Calculated properties

Within PBEsol+D3, cubic antiperovskite SnSr3O (+1.6% uniaxial strain along [001]) is found to have a frequency of the lowest Γ-point optical mode (negative values denote imaginary frequencies) of 84.05 cm-1.
Ag2Cu3Al3 (R32) was studied in PET-OMAD-S (machine-learned potential), where its frequency of the lowest Γ-point optical mode (negative values denote imaginary frequencies) equals 39.19 cm-1.
Ga2MnBaGe (P4/mmm, tetragonal) was studied in AM05, where its frequency of the lowest Γ-point optical mode (negative values denote imaginary frequencies) equals 103.2 cm-1.
Cs5AgI4 (I4/mmm) was studied in r²SCAN, where its frequency of the lowest Γ-point optical mode (negative values denote imaginary frequencies) equals 11.62 cm-1 and its static refractive index n(0) averaged over directions equals 1.719.
Within LDA, indium(III) phosphide (+1% biaxial strain in the (110) plane) is found to have a frequency of the lowest Γ-point optical mode (negative values denote imaginary frequencies) of 299.5 cm-1.
Within GGA-PBEsol, VRhZn (P4/nmm) (-3% biaxial strain in the (001) plane) is found to have a frequency of the lowest Γ-point optical mode (negative values denote imaginary frequencies) of 72.41 cm-1.
AlBiO3 (C2/m) (+2% biaxial strain in the (001) plane, other dimensions held) was studied in GGA-PBEsol, where its frequency of the lowest Γ-point optical mode (negative values denote imaginary frequencies) equals 66.82 cm-1.
Within GGA-PBEsol, ordered AlP0.6As0.4 (Imm2, orthorhombic) (at 2 GPa) is found to have a frequency of the lowest Γ-point optical mode (negative values denote imaginary frequencies) of 76.79 cm-1, a Tr(κL)/3 at room temperature of 35.66 W/m-K and a direction-averaged lattice contribution to the thermal conductivity at room temperature with every element isotopically pure of 35.66 W/m-K.